Computed values

PET-MAD-S 1.6 (machine-learned potential) predicts that the neutral point defect Al<sub>Hf</sub> in rhombohedral Al<sub>4</sub>HfZr<sub>2</sub>C<sub>6</sub> (R-3m) (52-atom cell, from the pure elements) has a formation energy of 3.6 eV.

MACE-MPA-0 (machine-learned potential) predicts that the neutral point defect Vac<sub>N</sub> (next to 3 Ge) in tetragonal SnGe<sub>5</sub>N<sub>8</sub> (I-4) (28-atom cell, from the pure elements) has a formation energy of 1.4 eV.